Calculated properties

formula; space group; theory; result
Mg₃P₂; P4₂/nmc; r²SCAN shifted to the HSE06 gap; "calculated onset above band gap 0.88 eV; onset of direct absorption at 10 per μm 3.58 eV; direct absorption at 589 nm 0.00 per μm; efficiency of an ideal solar cell 0.5 μm thick by direct absorption 4.1 %"
ordered SnSe₁.₅S₀.₅; Pm; r²SCAN+rVV10 shifted to the HSE06 gap; "calculated onset above band gap 0.57 eV; onset of direct absorption at 10 per μm 2.29 eV; direct absorption at 589 nm 4.0 per μm; efficiency of an ideal solar cell 0.5 μm thick by direct absorption 17.0 %"
BaNb3O7N; Cm; r²SCAN shifted to the HSE06 gap; "calculated onset above band gap 0.15 eV; onset of direct absorption at 10 per μm 3.92 eV; direct absorption at 589 nm 0.00 per μm; efficiency of an ideal solar cell 0.5 μm thick by direct absorption 6.5 %"
CuNbO₃; Pnma; r²SCAN shifted to the HSE06 gap; "calculated onset above band gap 0.05 eV; onset of direct absorption at 10 per μm 1.59 eV; direct absorption at 589 nm 24 per μm; efficiency of an ideal solar cell 0.5 μm thick by direct absorption 30.9 %"
Sr2AgFe2N3; C2/c; r²SCAN shifted to the HSE06 gap; "calculated onset above band gap 0.20 eV; onset of direct absorption at 10 per μm 1.97 eV; direct absorption at 589 nm 14 per μm; efficiency of an ideal solar cell 0.5 μm thick by direct absorption 27.0 %"
Na₃Ce₂USe₆; C2/m; r²SCAN+rVV10 shifted to the HSE06 gap; "calculated onset above band gap 0.05 eV; onset of direct absorption at 10 per μm 1.42 eV; direct absorption at 589 nm 6.3 per μm; efficiency of an ideal solar cell 0.5 μm thick by direct absorption 30.5 %"
NaScTe₂; R3̄m; r²SCAN+rVV10 shifted to the HSE06 gap; "calculated onset above band gap 0.74 eV; onset of direct absorption at 10 per μm 2.27 eV; direct absorption at 589 nm 0.00 per μm; efficiency of an ideal solar cell 0.5 μm thick by direct absorption 11.5 %"
SbTeAt; C2/m; r²SCAN shifted to the HSE06 gap + spin-orbit coupling; "calculated onset above band gap 0.00 eV; onset of direct absorption at 10 per μm 1.10 eV; direct absorption at 589 nm 40 per μm; efficiency of an ideal solar cell 0.5 μm thick by direct absorption 15.5 %"
Sr₂MnSnO₆; P4/mmm; r²SCAN+U shifted to the HSE06 gap; "calculated onset above band gap 0.56 eV; onset of direct absorption at 10 per μm 2.32 eV; direct absorption at 589 nm 0.055 per μm; efficiency of an ideal solar cell 0.5 μm thick by direct absorption 13.0 %"
KV₆O₁₁; P2₁; r²SCAN+U shifted to the HSE06 gap; "calculated onset above band gap 0.06 eV; onset of direct absorption at 10 per μm 1.73 eV; direct absorption at 589 nm 30 per μm; efficiency of an ideal solar cell 0.5 μm thick by direct absorption 28.7 %"
Cs₂Hg₃I₈·H₂O; Cm; r²SCAN+rVV10 shifted to the HSE06 gap; "calculated onset above band gap 0.04 eV; onset of direct absorption at 10 per μm 3.09 eV; direct absorption at 589 nm 0.00 per μm; efficiency of an ideal solar cell 0.5 μm thick by direct absorption 10.2 %"
Na₂AgSrF₈; P1̄; r²SCAN shifted to the HSE06 gap; "calculated onset above band gap 0.55 eV; onset of direct absorption at 10 per μm 2.33 eV; direct absorption at 589 nm 2.1 per μm; efficiency of an ideal solar cell 0.5 μm thick by direct absorption 19.9 %"
CoV₂O₆; Amm2; r²SCAN+U shifted to the HSE06 gap; "calculated onset above band gap 0.13 eV; onset of direct absorption at 10 per μm 3.18 eV; direct absorption at 589 nm 0.00 per μm; efficiency of an ideal solar cell 0.5 μm thick by direct absorption 7.4 %"
Li₂AgOsCl₈; P1̄; r²SCAN+rVV10 shifted to the HSE06 gap; "calculated onset above band gap 0.06 eV; onset of direct absorption at 10 per μm 0.88 eV; direct absorption at 589 nm 10 per μm; efficiency of an ideal solar cell 0.5 μm thick by direct absorption 22.7 %"
K₂CeI₄Cl₂; C2/m; r²SCAN+rVV10 shifted to the HSE06 gap; "calculated onset above band gap 0.37 eV; onset of direct absorption at 10 per μm 2.57 eV; direct absorption at 589 nm 0.77 per μm; efficiency of an ideal solar cell 0.5 μm thick by direct absorption 16.1 %"
K2BiHgO4; C2; r²SCAN shifted to the HSE06 gap; "calculated onset above band gap 0.21 eV; onset of direct absorption at 10 per μm 2.05 eV; direct absorption at 589 nm 20 per μm; efficiency of an ideal solar cell 0.5 μm thick by direct absorption 18.5 %"
Ba₂BiTaS₆; C2/m; r²SCAN shifted to the HSE06 gap + spin-orbit coupling; "calculated onset above band gap 0.18 eV; onset of direct absorption at 10 per μm 1.62 eV; direct absorption at 589 nm 32 per μm; efficiency of an ideal solar cell 0.5 μm thick by direct absorption 27.6 %"
LiAgBr4; C2/c; r²SCAN+rVV10 shifted to the HSE06 gap; "calculated onset above band gap 0.23 eV; onset of direct absorption at 10 per μm 1.48 eV; efficiency of an ideal solar cell 0.5 μm thick by direct absorption 26.4 %"
NaCrVSe₄; Pm; r²SCAN shifted to the HSE06 gap; "calculated onset above band gap 0.38 eV; onset of direct absorption at 10 per μm 1.02 eV; direct absorption at 589 nm 20 per μm; efficiency of an ideal solar cell 0.5 μm thick by direct absorption 14.2 %"
C₆H₃CsN₂O₆; P1̄; r²SCAN+rVV10 shifted to the HSE06 gap; "calculated onset above band gap 0.11 eV; onset of direct absorption at 10 per μm 2.51 eV; direct absorption at 589 nm 0.00 per μm; efficiency of an ideal solar cell 0.5 μm thick by direct absorption 13.4 %"
KGdCoO₃; Cmcm; r²SCAN+U shifted to the HSE06 gap; "calculated onset above band gap 0.00 eV; onset of direct absorption at 10 per μm 4.69 eV; direct absorption at 589 nm 0.00 per μm; efficiency of an ideal solar cell 0.5 μm thick by direct absorption 11.5 %"
Ba₃GaBi₃; Cmce; r²SCAN+rVV10 shifted to the HSE06 gap; "calculated onset above band gap 0.39 eV; onset of direct absorption at 10 per μm 1.41 eV; direct absorption at 589 nm 30 per μm; efficiency of an ideal solar cell 0.5 μm thick by direct absorption 8.7 %"
KNaAuSb; Amm2; r²SCAN+rVV10 shifted to the HSE06 gap; "calculated onset above band gap 0.48 eV; onset of direct absorption at 10 per μm 1.76 eV; direct absorption at 589 nm 30 per μm; efficiency of an ideal solar cell 0.5 μm thick by direct absorption 20.1 %"
Rb₃PbSn₂Cl₉; P3̄m1; r²SCAN shifted to the HSE06 gap + spin-orbit coupling; "calculated onset above band gap 0.20 eV; onset of direct absorption at 10 per μm 2.40 eV; direct absorption at 589 nm 7.5 per μm; efficiency of an ideal solar cell 0.5 μm thick by direct absorption 26.0 %"
MgCo5MnO12; P1; r²SCAN+U+rVV10 shifted to the HSE06 gap; "calculated onset above band gap 0.11 eV; onset of direct absorption at 10 per μm 2.67 eV; direct absorption at 589 nm 0.00 per μm; efficiency of an ideal solar cell 0.5 μm thick by direct absorption 10.8 %"
K₂PaU₂S₆; C2/m; r²SCAN+rVV10 shifted to the HSE06 gap; "calculated onset above band gap 0.02 eV; onset of direct absorption at 10 per μm 0.98 eV; direct absorption at 589 nm 14 per μm; efficiency of an ideal solar cell 0.5 μm thick by direct absorption 26.5 %"
K3NaZn2Sn2; Pm; r²SCAN shifted to the HSE06 gap; "calculated onset above band gap 0.39 eV; onset of direct absorption at 10 per μm 1.72 eV; direct absorption at 589 nm 44 per μm; efficiency of an ideal solar cell 0.5 μm thick by direct absorption 9.6 %"
BaMg₂CrN₄; Pmn2₁; r²SCAN shifted to the HSE06 gap; "calculated onset above band gap 0.16 eV; onset of direct absorption at 10 per μm 2.96 eV; direct absorption at 589 nm 0.00 per μm; efficiency of an ideal solar cell 0.5 μm thick by direct absorption 7.3 %"
Cs₂Rb₅O₂Br₃; I4/mmm; r²SCAN+rVV10 shifted to the HSE06 gap; "calculated onset above band gap 0.22 eV; onset of direct absorption at 10 per μm 5.39 eV; direct absorption at 589 nm 0.61 per μm; efficiency of an ideal solar cell 0.5 μm thick by direct absorption 15.1 %"
Cs₅AsSe₄F₂; Amm2; r²SCAN+rVV10 shifted to the HSE06 gap; "calculated onset above band gap 0.40 eV; onset of direct absorption at 10 per μm 3.33 eV; direct absorption at 589 nm 0.00 per μm; efficiency of an ideal solar cell 0.5 μm thick by direct absorption 7.3 %"
TiNbO₄; C2/m; r²SCAN+U shifted to the HSE06 gap; "calculated onset above band gap 0.09 eV; onset of direct absorption at 10 per μm 1.83 eV; direct absorption at 589 nm 13 per μm; efficiency of an ideal solar cell 0.5 μm thick by direct absorption 28.5 %"
Ba₃PoSe₂; P3̄m1; r²SCAN+rVV10 shifted to the HSE06 gap; "calculated onset above band gap 0.40 eV; onset of direct absorption at 10 per μm 2.96 eV; direct absorption at 589 nm 0.00 per μm; efficiency of an ideal solar cell 0.5 μm thick by direct absorption 10.3 %"